Simulation summary

| Compound | Space group | Functional | Remark | Energy relative to the CsCl-type phase [meV per atom] |
|---|---|---|---|---|
| NbRu | R-3m | r²SCAN | doubtful: it includes the strain energy of another functional's geometry | 252.0 |
| TiPt | R-3m | PET-OMAD-S (machine-learned potential) | - | 149.5 |
| iron platinum | R-3m | AM05 | doubtful: it includes the strain energy of another functional's geometry | -81.77 |
| CuZr | Cmcm | PET-OMat-S (machine-learned potential) | - | -22.55 |
| CoTi | R-3m | r²SCAN+rVV10 | doubtful: it includes the strain energy of another functional's geometry | 463.5 |
| NaCl-type thallous iodide | - | LDA | - | -5.20 |